Simulation summary

Task: estimate the ωB97X-D3(BJ) result for gaseous GaCl3(NHMe2)⁻ (doublet, anion of: trichloro(dimethylamine)gallium).
Answer: shortest central atom–ligand distance d(Ga–Cl) 2.294 Å, longest Ga–Cl distance from the central atom to a ligand 2.471 Å, Ga–N separation 2.168 Å, smallest angle subtended at gallium by two bonded chlorine atoms 104 deg, largest angle subtended at Ga by two Cl atoms 147 deg and minimum Cl-Ga-N angle 81 deg

Task: estimate the CCSD(T)//ωB97X-D3(BJ) result for the gas-phase ion-pair formation e⁻ + SiOF → SiO⁺ + F⁻ + e⁻ (remark: not checked against measurements).
Answer: thermochemical threshold at 0 K 11.76 eV

Task: estimate the DFT-r2SCAN result for polar orthorhombic (Pca21) HfO2 with La on 6.25% of the cation sites and compensating vacancies on 1.56% of the O sites ((111) film at +2% biaxial strain, one quasi-random Hf30La2O63 cell, single domain, axis 1 the long one and 3 along the polarization as counted from fluorite) (remark: not checked against measurements).
Answer: piezoelectric tensor component e33 -1.80 C m⁻², piezoelectric tensor component e31 -3.77 C m⁻², piezoelectric tensor component e32 -2.26 C m⁻², piezoelectric tensor component e15 -0.69 C m⁻² and piezoelectric tensor component e24 0.52 C m⁻²

Task: estimate the LAK on r2SCAN geometries result for an O atom (bonded to 4 In; 3.18 Å from the defect) at an O vacancy holding one H (charge +1; as H on metal; the missing O was bonded to 3 In and 1 Zn; nearest metals Zn at 1.9 Å, In at 2.1 Å, In at 2.2 Å, In at 2.4 Å and In at 3.6 Å) in amorphous In-Ga-Zn oxide (In:Ga:Zn = 4:1:1) (remark: such values missed their lab check; a learned potential made the glass).
Answer: NQCC C_Q for ¹⁷O -1.13 MHz

Task: estimate the r2SCAN+rVV10 result for the reaction [C11H19O2]* + Ru(tmm)(CO)3 → [C11H19O2]Ru(tmm)(CO)2* + CO (Ru(tmm)(CO)3 = tricarbonyl(trimethylenemethane)ruthenium) at a full inhibitor layer of 2,2,6,6-tetramethyl-3,5-heptanedione (enol) (bound by Hthd + OH* → C11H19O2* + H2O; 1.4 per nm²) on a-SiO2 with a surface OH coverage of 4.1 per nm² (supercell area of 1.45 nm²) (remark: an unconfirmed saddle; one patch of a glass that a learned potential made; the reference layer relaxed to a lower form; the slab has a lower form).
Answer: Bader net atomic charge of the reacting O at the saddle point -1.18 e, Bader net atomic charge of the reacting Ru at the saddle point 0.93 e and Bader net atomic charge of the reacting C at the saddle point 1.15 e

Task: estimate the harmonic transition-state theory on RPBE//rev-vdW-DF2 result for the reaction MoH(Cp)* → MoH* + (Cp)* on Mo(321) (remark: only an estimate, as no saddle converged).
Answer: log10 k_fwd (s⁻¹) at 200 °C -0.7, log10 k_fwd (s⁻¹) at 300 °C 1.7, log10 k_fwd (s⁻¹) at 400 °C 3.4 and base-10 logarithm of the per-site reverse rate constant in s⁻¹ at 300 °C and unit coverages -4.2

Task: estimate the LAK on r2SCAN geometries result for an O atom (bonded to 1 Ga and 2 Zn; 3.56 Å from the defect) at interstitial H (charge -1; as a hydroxyl; nearest metals Zn at 2.6 Å, Zn at 2.7 Å, In at 2.7 Å, In at 2.9 Å and Zn at 3.4 Å) in amorphous InGaZnO4 (remark: such values missed their lab check; a learned potential made the glass; it may ionize in a larger cell; metals trap two of the electrons, and in HSE06 such forms are almost never as stable as charge +1).
Answer: NQCC C_Q for ¹⁷O -3.10 MHz

Q: What does DFT-r2SCAN give for a complex of a substitutional C atom and the Ni interstitial (C_Si–Ni_i) in diamond cubic Si (defect charge of 0) (remark: such values missed their lab check; one k-point can split like atoms by about 0.3 eV; the frozen core may make Si's shifts 10 to 20% too large)?
A: The defect-induced change in the 2p binding energy of one silicon atom 1.4 Å from the center of the defect (initial-state model, relative to the perfect crystal) is 0.66 eV, the defect-induced change in the 2p binding energy of one silicon atom 1.9 Å from the center of the defect (initial-state model, relative to the perfect crystal) is 0.74 eV, the ΔE_B(Si 2p) relative to the perfect crystal (initial state, mean of 2 atoms 2.7 Å from the defect centre) is 0.08 eV, the ΔE_B(Si 2p) relative to the perfect crystal (initial state, mean of 2 atoms 3.1 Å from the defect centre) is 0.11 eV, the ΔE_B(Si 2p) relative to the perfect crystal (initial state, mean of 2 atoms 3.2 Å from the defect centre) is 0.58 eV and the ΔE_B(Si 2p) relative to the perfect crystal (initial state, mean of 2 atoms 3.3 Å from the defect centre) is 0.04 eV.

Task: estimate the ωB97X-D3(BJ) result for the gas-phase formation of MoO2(SiHCl2)Cl and HCl from MoO2Cl2 and SiH2Cl2 by silylation.
Answer: interatomic distance R(H-Cl) of the newly created bond in the second product 1.28 Å and MBO of the newly formed H–Cl bond in product 2 0.99

Task: estimate the rev-vdW-DF2 result for Ge in place of one Mo atom 1.2 Å below the Si-terminated hexagonal MoSi2(10-11) surface (Ge relaxes off the site) (remark: this method missed its lab check on pure metals).
Answer: reaction energy ΔE for host + Ge(s) → Ge-substituted host + Mo(s) 2.03 eV and seg. energy (ref. like site at depth 4.6 Å, negative favors this site) -2.48 eV

Q: What does optB88-vdW//rev-vdW-DF2 give for IrH(PF3)(a) → Ir(PF3)(a) + H(a) on the Ir(111) facet (remark: this method puts whole depositions too far uphill)?
A: The energy of reaction with all species adsorbed separately is 0.12 eV.

Q: What does ωB97M-V//r2SCAN+rVV10 give for the reaction Hf(tfac)2* + 2 Cl* → Hf vacancy + HfCl2(tfac)2(g) (tfac = trifluoroacetylacetonate) at a top Hf atom (originally bonded to 4 O and 3 Cl) on Cl-terminated m-HfO2(-111) (9.2 Cl nm⁻²) (cell area 1.31 nm²) (remark: not checked against measurements; includes the strain of a crowded layer; may include a rearrangement of the surface)?
A: The energy required for desorption of the etch product is 2.41 eV.